Simulation summary

rhombohedral ordered Sn0.125Ge0.875 (R3), V_Ge⁰ center (site 2 of 3), in the germanium-rich limit, using a cell of 32 atoms by HSE06 (remark: doubtful: it includes the strain energy of another functional's geometry) → formation energy 1.40 eV
rhombohedral La2Rh3Al (R-3m), Rh_La⁰ center, relative to the pure elements, supercell of 24 atoms by MS-B86bl (remark: doubtful: it includes the strain energy of another functional's geometry) → formation energy 2.27 eV
Zr2NiAl8 (P4/mmm), neutral Al-on-Zr antisite, 33-atom cell, from the pure elements by HSE06 (remark: doubtful: it includes the strain energy of another functional's geometry) → formation energy 2.42 eV
cubic TiNbCo6 (Fm-3m), H_i⁰ center, relative to the pure elements, supercell of 32 atoms by optB86b-vdW (remark: doubtful: it includes the strain energy of another functional's geometry) → formation energy -0.33 eV
tetragonal Pd4Zn2GaSn (P4/mmm), Ga_Zn⁰ center (14-fold site), relative to the pure elements, supercell of 32 atoms by r²SCAN → formation energy 0.24 eV
PdPt3S4 (P42/m), neutral S vacancy, 32-atom cell, from the pure elements by optB88-vdW → formation energy 3.81 eV
orthorhombic InAl2N3 (Imm2), V_N⁰ center (next to 2 Al), relative to the pure elements, supercell of 54 atoms by PBEsol → formation energy 3.13 eV
hexagonal Ba3As2P (P-62m), P_As⁰ center, relative to the pure elements, supercell of 36 atoms by r²SCAN → formation energy 0.19 eV
tetragonal TaCu3Zn2 (P4/mmm), Zn_Cu⁰ center (14-fold site), relative to the pure elements, supercell of 24 atoms by MACE-MPA-0 (machine-learned potential) → formation energy 0.19 eV
trigonal SnGeSi (P-3m1), V_Ge⁰ center, relative to the pure elements, supercell of 24 atoms by PET-OMat-S (machine-learned potential) → formation energy -0.55 eV
tetragonal Ca2Ni4InSi3 (P-4m2), V_Si⁰ center (4-fold site), relative to the pure elements, supercell of 30 atoms by PET-OMat-S (machine-learned potential) → formation energy 1.21 eV
hexagonal Fr3As (P6_3/mmc), V_As⁰ center, in the arsenic-rich limit, using a cell of 24 atoms by PBEsol → formation energy 1.52 eV
tetragonal YGaAl6N8 (P-42m), V_Al⁰ center (site 1 of 3), relative to the pure elements, supercell of 32 atoms by PBEsol (remark: doubtful: the cell, or its vacuum, may be too small for this result) → formation energy 7.42 eV
Hf5Al11 (P4mm), neutral H interstitial, 32-atom cell, Hf-rich by vdW-DF3-opt1 (remark: doubtful: it includes the strain energy of another functional's geometry) → formation energy 0.06 eV
tetragonal Be12Au (I4/mmm), V_Be⁰ center (site 2 of 3), in the gold-rich limit, using a cell of 52 atoms by MACE-MPA-0 (machine-learned potential) → formation energy 0.21 eV
monoclinic Ti2CrTa3C6 (C2/m), V_Ta⁰ center (site 1 of 2), relative to the pure elements, supercell of 24 atoms by PBEsol → formation energy 6.06 eV